Calculated properties

[r²SCAN with HSE06 band edges] Sc4In2O9 [P-3c1], Cl on O's site, site 6f at 0.31 0 0.25: unpaired electrons (charge +1) = 0.00, unpaired electrons (charge 0) = 1, unpaired electrons (charge -1) = 0.00
[r²SCAN+rVV10 with HSE06 band edges] Cd₄Te₅Zn [R3m, No. 160], point defect Cdᵢ: unpaired electrons (charge +2) = 0.00, unpaired electrons (charge +1) = 1, unpaired electrons (charge 0) = 0.00
[r²SCAN with HSE06 band edges] LiO₂Pr [P2₁/c, No. 14], point defect Fe_Li (remark: further charges may be stable): unpaired electrons (charge +3) = 4, unpaired electrons (charge +2) = 5, unpaired electrons (charge +1) = 4, unpaired electrons (charge 0) = 3, unpaired electrons (charge -1) = 2
[r²SCAN with HSE06 band edges] Mg3ZnS4 [P-43m], S on Zn's site: unpaired electrons (charge +2) = 0.00, unpaired electrons (charge +1) = 1, unpaired electrons (charge 0) = 0.00, unpaired electrons (charge -1) = 1, unpaired electrons (charge -2) = 0.00
[r²SCAN with HSE06 band edges] B₆BrK₃O₁₀ [R3m, No. 160], point defect Brᵢ: unpaired electrons (charge +1) = 0.00, unpaired electrons (charge 0) = 1, unpaired electrons (charge -1) = 0.00
[r²SCAN with HSE06 band edges] Ba(ClO₃)₂·H₂O [C2/c, No. 15], point defect V_H: unpaired electrons (charge +1) = 0.00, unpaired electrons (charge 0) = 1, unpaired electrons (charge -1) = 0.00
[r²SCAN with HSE06 band edges] rhombohedral LiNbO₃ [R3c, No. 161], point defect Liᵢ (remark: further charges may be stable): unpaired electrons (charge +1) = 0.00, unpaired electrons (charge 0) = 1
[r²SCAN with HSE06 band edges] 1:2 ordered perovskite Ba₃MgNb₂O₉, point defect La_Ba, Wyckoff position 1a (0, 0, 0) (remark: further charges may be stable): unpaired electrons (charge +1) = 0.00, unpaired electrons (charge 0) = 1
[r²SCAN with HSE06 band edges] BCuO₂ [I-42d, No. 122], point defect Hᵢ: unpaired electrons (charge +1) = 0.00, unpaired electrons (charge 0) = 1, unpaired electrons (charge -1) = 0.00
[r²SCAN+rVV10 with HSE06 band edges] Al₂Cs₃Sb₃ [P2₁/m, No. 11], point defect Alᵢ: unpaired electrons (charge +2) = 1, unpaired electrons (charge +1) = 0.00, unpaired electrons (charge 0) = 1
[r²SCAN with HSE06 band edges] CaCuSb [P6₃/mmc, No. 194], point defect La_Ca: unpaired electrons (charge +1) = 0.00, unpaired electrons (charge 0) = 1
[r²SCAN+rVV10 with HSE06 band edges] Cd₂MgSSe₂ [Cmc2₁, No. 36], point defect In_Cd (remark: further charges may be stable): unpaired electrons (charge +1) = 0.00, unpaired electrons (charge 0) = 1
[r²SCAN+rVV10 with HSE06 band edges] Cl₃NbSe [P2/c, No. 13], point defect V_Cl, Wyckoff position 4g (0.36, 0.29, 0.07): unpaired electrons (charge +1) = 0.00, unpaired electrons (charge 0) = 1
[r²SCAN with HSE06 band edges] Ba₂LaNbO₆ [C2/m, No. 12], point defect Mg_La: unpaired electrons (charge +3) = 4, unpaired electrons (charge +2) = 1, unpaired electrons (charge -1) = 0.00
[r²SCAN+rVV10 with HSE06 band edges] BaSb2Se4 [P2_1/c], antimony-site europium, site 4e at 0.4 0.03 0.59: unpaired electrons (charge 0) = 6, unpaired electrons (charge -1) = 7
[r²SCAN+rVV10 with HSE06 band edges] DySe₂Tl [R-3m, No. 166], point defect F_Se: unpaired electrons (charge +1) = 0.00, unpaired electrons (charge 0) = 1, unpaired electrons (charge -1) = 0.00
[r²SCAN+rVV10 with HSE06 band edges] AgIn₃P₂Te₂ [P-4m2, No. 115], point defect N_Te (remark: further charges may be stable): unpaired electrons (charge 0) = 1, unpaired electrons (charge -1) = 0.00
[r²SCAN+rVV10 with HSE06 band edges] AsCuO₄ [C2/m, No. 12], point defect C_O, Wyckoff 4i, at 0.44 0 0.14 in direct coordinates (remark: further charges may be stable): unpaired electrons (charge +2) = 2, unpaired electrons (charge +1) = 1, unpaired electrons (charge 0) = 0.00
[r²SCAN with HSE06 band edges] ceria (CeO2) [Fm-3m], interstitial Al (remark: further charges may be stable): unpaired electrons (charge +3) = 0.00, unpaired electrons (charge +2) = 1
[r²SCAN with HSE06 band edges] Sr2GaSbO6 [I4/m], O vacancy, site 4e at 0 0 0.25 (remark: further charges may be stable): unpaired electrons (charge +2) = 0.00, unpaired electrons (charge +1) = 1, unpaired electrons (charge 0) = 0.00
[r²SCAN+rVV10 with HSE06 band edges] F₂O₃Te₂ [P-1, No. 2], point defect Oᵢ: unpaired electrons (charge +2) = 0.00, unpaired electrons (charge 0) = 0.00, unpaired electrons (charge -1) = 1, unpaired electrons (charge -2) = 0.00
[r²SCAN with HSE06 band edges] alpha-PbO2-type O₂Sn, point defect Co_Sn (remark: further charges may be stable): unpaired electrons (charge +2) = 3, unpaired electrons (charge +1) = 2, unpaired electrons (charge 0) = 1
[r²SCAN with HSE06 band edges] In2AlN3 [Cmc21], Mg on In's site (remark: further charges may be stable): unpaired electrons (charge 0) = 1, unpaired electrons (charge -1) = 0.00
[r²SCAN with HSE06 band edges] CdZn3S4 [P-43m], N on S's site (remark: further charges may be stable): unpaired electrons (charge +2) = 1, unpaired electrons (charge 0) = 1, unpaired electrons (charge -1) = 0.00
[r²SCAN with HSE06 band edges] CuH₃Na₂ [Cmce, No. 64], point defect Mg_Cu: unpaired electrons (charge +1) = 0.00, unpaired electrons (charge 0) = 1, unpaired electrons (charge -1) = 0.00
[r²SCAN with HSE06 band edges] As₂O₇Zn₂ [C2/c, No. 15], point defect N_O, crystallographic site 8f, atomic coordinates (0.13, 0.5, 0.77): unpaired electrons (charge +1) = 2, unpaired electrons (charge 0) = 1, unpaired electrons (charge -1) = 0.00
[r²SCAN with HSE06 band edges] beta-O₃W [Pbcn, No. 60], point defect Sb_W: unpaired electrons (charge +2) = 1, unpaired electrons (charge +1) = 0.00, unpaired electrons (charge -1) = 0.00
[r²SCAN with HSE06 band edges] MgMoO₄·H₂O [P-1, No. 2], point defect Li_Mg: unpaired electrons (charge +1) = 0.00, unpaired electrons (charge 0) = 1, unpaired electrons (charge -1) = 0.00
[r²SCAN with HSE06 band edges] Suzuki phase CdCl₈Na₆, point defect Hᵢ: unpaired electrons (charge +1) = 0.00, unpaired electrons (charge 0) = 1, unpaired electrons (charge -1) = 0.00
[r²SCAN with HSE06 band edges] ZrF4 [P21/c], S on F's site, site 4e at 0.14 0.66 0.52 (remark: further charges may be stable): unpaired electrons (charge +3) = 0.00, unpaired electrons (charge +2) = 1, unpaired electrons (charge +1) = 0.00, unpaired electrons (charge 0) = 1, unpaired electrons (charge -1) = 0.00
[r²SCAN with HSE06 band edges] chalcopyrite CuGaSe₂, point defect Mn_Cu (remark: further charges may be stable): unpaired electrons (charge +1) = 5
[r²SCAN with HSE06 band edges] HfS₂ [Fd-3m, No. 227], point defect Nb_Hf: unpaired electrons (charge +1) = 0.00, unpaired electrons (charge 0) = 1, unpaired electrons (charge -1) = 2